Within DFT (PBEsol), trigonal Cu2CoAl [#156] (using the Ir2CoAl cell parameters) is found to have an average nearest-neighbor distance of 2.545 angstrom and a Cu-site bond length averaged over the 12 nearest neighbours of 2.667 angstrom.

tetragonal Cu3Ni [#139] ([100] axis strained by +2%, remaining dimensions unchanged) was studied in DFT (r2SCAN), where its average nearest-neighbor distance equals 2.500 angstrom, its shortest Cu–neighbor distance in the first coordination shell equals 2.500 angstrom and its maximum first-shell bond length around copper equals 2.553 angstrom.

Within PBE+D3(BJ), monoclinic AgSbCl4 [#12] (+3% biaxial strain parallel to (100), zero out-of-plane strain) is found to have an average nearest-neighbor distance of 2.685 angstrom, a shortest Cl–neighbor distance in the first coordination shell of 2.645 angstrom and a maximum first-shell bond length around chlorine of 3.018 angstrom.

orthorhombic ordered Zn0.5Cd0.5Se0.5Te0.5 [#25] ([010] axis strained by +2%, remaining dimensions unchanged) was studied in DFT (PBEsol), where its average nearest-neighbor distance equals 2.601 angstrom, its shortest Se–neighbor distance in the first coordination shell equals 2.506 angstrom and its maximum first-shell bond length around selenium equals 2.660 angstrom.

Ag5CuSn2 [Pm] (+1.12% shear strain between [001] and [010]) was studied in DFT (PBEsol), where its average nearest-neighbor distance equals 2.848 angstrom, its shortest Sn–neighbor distance in the first coordination shell equals 2.821 angstrom and its maximum first-shell bond length around tin equals 3.018 angstrom.

monoclinic Y3In3AlGaN8 [#8] ([001] axis strained by +2.4%, remaining dimensions unchanged) was studied in DFT (LDA), where its average nearest-neighbor distance equals 2.221 angstrom, its shortest Al–neighbor distance in the first coordination shell equals 2.005 angstrom and its maximum first-shell bond length around aluminum equals 2.618 angstrom.

cubic CoPt [#221] (using the CoTi cell parameters) was studied in DFT (PBE), where its average nearest-neighbor distance equals 2.585 angstrom and its Pt-site bond length averaged over the 8 nearest neighbours equals 2.585 angstrom.

trigonal TiSn3S5Se3 [#156] (uniaxial [1-100] strain of +1.2%) was studied in PBE+D3(BJ) (remark: doubtful: the cells may differ in a second way, such as a distortion that only some of them made, so their differences needn't come from the stated change), where its average nearest-neighbor distance equals 2.569 angstrom.

Within DFT (PBE), rhombohedral Zr3Sn3N8 [#160] (using the Zr3Ge3N8 cell parameters) is found to have an average nearest-neighbor distance of 2.128 angstrom and a Sn-site bond length averaged over the 4 nearest neighbours of 2.204 angstrom.

Within DFT (PBEsol), PtIr [R-3m] (on the lattice of PtCu) is found to have an average nearest-neighbor distance of 2.631 angstrom and an Ir-site bond length averaged over the 12 nearest neighbours of 2.667 angstrom.

cubic SrTiO3 [Pm-3m] (+2.4% uniaxial strain along [110], other dimensions held) was studied in DFT (PBEsol), where its average nearest-neighbor distance equals 2.119 angstrom, its shortest Sr–neighbor distance in the first coordination shell equals 2.755 angstrom and its maximum first-shell bond length around strontium equals 2.821 angstrom.

Within DFT (PBEsol), a 2D sheet of WSeTe (isotropic in-plane strain of +0.5%) is found to have an average nearest-neighbor distance of 2.594 angstrom, a height difference Δz between the highest and lowest atoms of 3.475 angstrom, a shortest Te–neighbor distance in the first coordination shell of 2.702 angstrom and a maximum first-shell bond length around tellurium of 2.702 angstrom.

Within DFT (r2SCAN), Mg3Pb3Zn2S8 [C2/m] (on the lattice of Mg3Cd3Zn2S8) is found to have an average nearest-neighbor distance of 2.545 angstrom and a Pb-site bond length averaged over the 6 nearest neighbours of 2.811 angstrom.

Within DFT (PBEsol), rock-salt NaBr [Fm-3m] (-3.6% biaxial strain in the (001) plane, other dimensions held) is found to have an average nearest-neighbor distance of 2.860 angstrom, a shortest Na–neighbor distance in the first coordination shell of 2.860 angstrom and a maximum first-shell bond length around sodium of 2.967 angstrom.

Within DFT (PBEsol), rhombohedral Ba2InSbO6 [#148] (remark: doubtful) is found to have an average nearest-neighbor distance of 2.187 angstrom.

orthorhombic Rb2NiTe2 [#71] ([100], [010] shear strain component = +4.5%) was studied in DFT (PBE), where its average nearest-neighbor distance equals 3.003 angstrom, its shortest Rb–neighbor distance in the first coordination shell equals 3.685 angstrom and its maximum first-shell bond length around rubidium equals 4.750 angstrom.